First-principles data

formula  symmetry  system  functional  remark  result
IrTe5  -  (010) film, about 8 Å thick, with S for the outermost Te  HSE06  doubtful  work function 5.4 eV
Ta5Mo4  I4/mmm  (110) surface, 20.4 Å film  PBEsol  -  calculated E_gap 0.0 eV
SrAg2GaS4  I-42m  (100) surface, 16.8 Å film  PBEsol  doubtful: the cells may differ in a second way, such as a distortion that only some of them made, so their differences needn't come from the stated change  density of states within about 0.2 eV of the Fermi energy 0.371 states/eV per atom
cubic RhCoHgGa  F-43m, cubic  -  SOGGA  -  density of states within about 0.4 eV of the Fermi energy 0.890 states/eV per atom; DOS spin polarization near EF -19.65 %; maximum local spin moment 0.263 μB
triclinic Mn2CuAs2O8  P-1, triclinic  (0 0 1) surface, film 12.3 angstroms in thickness  PET-OMat-S (machine-learned potential)  -  surface energy 0.3 J m⁻²
tetragonal Pt4NiAg  P4/mmm, tetragonal  (1 1 0) surface, film 3.9 angstroms in thickness  LDA  -  total magnetic moment per atom 0.2 μB per atom
monoclinic lithium monophosphide  P21/c, monoclinic  (0 1 0) surface, film 4.9 angstroms in thickness  HSE06  -  calculated minimum direct energy gap 0.493 eV
tetragonal CoSn4  I41/acd, tetragonal  -  HSE06  doubtful: it includes the strain energy of another functional's geometry  heat of formation 0.1 eV/atom
Ta2NbSi2  P4/mbm  -  r2SCAN  -  second-order elastic constant C33 320.5 GPa; second-order elastic constant C44 144.6 GPa; Nb3Si2–Ta3Si2 mixing energy (P4/mbm endmembers as reference) 16.87 meV per atom; ν_VRH 0.263; longitudinal wave speed cL in a polycrystal 5.939 km/s; polycrystalline transverse sound velocity 3.371 km/s
BaGe6  P21/m  Cs substituting for Ba, 1 in 4  r2SCAN  -  energy of substitution 1.4 eV
cubic La4Ge3  I-43d, cubic  point defect Si_Ge, 1-in-12 replacement  PBEsol  -  density of states within about 0.4 eV of the Fermi energy 0.602 states/eV per atom
cubic Ca3TlN  Pm-3m, cubic  point defect Pb_Ca, 1-in-24 replacement  PET-MAD-S 1.6 (machine-learned potential)  -  energy of substitution 1.0 eV